Computed values

## BiSbS (space group Cm)
r2SCAN+rVV10 results
crystallographic density D<sub>x</sub>: 7.07 g/cm3
formation energy with respect to competing phases: 29 meV/atom
cohesive energy: 3.03 eV/atom
density of states at the Fermi level: 0.07 per eV per atom

## NaSbO<sub>3</sub> (space group Ima2)
r²SCAN results
crystallographic density D<sub>x</sub>: 3.69 g/cm3
formation energy with respect to competing phases: 357 meV/atom
cohesive energy: 3.86 eV/atom
experiment: NaSbO3 (brizziite, R-3): density = 4.95 g/cm³ (calculated from X-ray cell)

## FeCoSi<sub>4</sub> (space group P4/mmm), no spin
r²SCAN results
crystallographic density D<sub>x</sub>: 4.98 g/cm3
cohesive energy: 4.91 eV/atom
density of states at the Fermi level: 0.61 per eV per atom

## Ca<sub>4</sub>Y<sub>4</sub>Mn<sub>2</sub>Fe<sub>3</sub>Zr<sub>3</sub>O<sub>24</sub> (space group Cc)
r²SCAN results
crystallographic density D<sub>x</sub>: 5.12 g/cm3
formation energy with respect to competing phases: 36 meV/atom
cohesive energy: 6.34 eV/atom

## LuCuO<sub>3</sub> (space group P6<sub>1</sub>22)
r2SCAN+U results
crystallographic density D<sub>x</sub>: 8.02 g/cm3

## ZnSnBi<sub>2</sub> (space group I-42d)
r2SCAN+rVV10 results
crystallographic density D<sub>x</sub>: 7.34 g/cm3
formation energy with respect to competing phases: 76 meV/atom
cohesive energy: 2.48 eV/atom
density of states at the Fermi level: 0.05 per eV per atom

## AgHg<sub>2</sub>FeTe<sub>4</sub> (space group I-42m)
r2SCAN+rVV10 results
crystallographic density D<sub>x</sub>: 7.02 g/cm3
cohesive energy: 2.53 eV/atom

## Sc4B (space group P-3m1)
r²SCAN results
crystallographic density D<sub>x</sub>: 2.93 g/cm3
formation energy with respect to competing phases: 268 meV/atom
cohesive energy: 4.46 eV/atom
density of states at the Fermi level: 0.67 per eV per atom

## K<sub>2</sub>NbSe<sub>3</sub> (space group P6<sub>3</sub>/mcm)
r2SCAN+rVV10 results
crystallographic density D<sub>x</sub>: 4.17 g/cm3
formation energy with respect to competing phases: 122 meV/atom
cohesive energy: 3.94 eV/atom
density of states at the Fermi level: 0.58 per eV per atom

## Cu<sub>2</sub>Ga (space group P2<sub>1</sub>/m), no spin
r²SCAN results
crystallographic density D<sub>x</sub>: 8.72 g/cm3
cohesive energy: 3.64 eV/atom
density of states at the Fermi level: 0.265 per eV per atom

## Si<sub>2</sub>Sb<sub>2</sub>Te (space group P2/c)
r2SCAN+rVV10 results
crystallographic density D<sub>x</sub>: 5.15 g/cm3
formation energy with respect to competing phases: 41 meV/atom
cohesive energy: 3.55 eV/atom
density of states at the Fermi level: 0.06 per eV per atom

## ScSb3S6 (space group P21/m)
r2SCAN+rVV10 results
crystallographic density D<sub>x</sub>: 4.00 g/cm3
formation energy with respect to competing phases: 42 meV/atom
cohesive energy: 3.86 eV/atom